Computed values

Formula, Space group, Functional, Remark, Excess enthalpy over a mechanical mixture of Cmmm VAl and Cmmm NbAl [meV atom⁻¹]
Al3 Nb2 V1, "C2/m, no. 12", DFT-r2SCAN, doubtful: the cell and its end members may not have kept one structure, 5.350